Computed values

CCSD(T)//ωB97X-D3(BJ) gives dissociative electron attachment to gas-phase SbH<sub>2</sub>(NH<sub>2</sub>) producing SbH<sub>2</sub>⁻ and NH<sub>2</sub> (remark: not checked against measurements) a thermochemical threshold energy at 0 K of 1.22 eV.

CCSD(T)//ωB97X-D3(BJ) predicts that the gas-phase electron-impact dissociative ionization PBr<sub>3</sub> + e⁻ → Br⁺ + PBr<sub>2</sub> + 2e⁻ (remark: not checked against measurements) has a thermochemical threshold energy at 0 K of 14.18 eV.

B2GP-PLYP-D3(BJ)//ωB97X-D3(BJ) predicts that the gas-phase dissociative electron attachment e⁻ + MoCpCl → MoCp + Cl⁻ (remark: not checked against measurements) has a thermochemical threshold energy at 0 K of 1.98 eV.

PBE0-D3(BJ)//ωB97X-D3(BJ) gives the gas-phase dissociative electron attachment e⁻ + Te(iPr)F → TeF⁻ + iPr (remark: not checked against measurements) a thermochemical threshold energy at 0 K of 0.02 eV.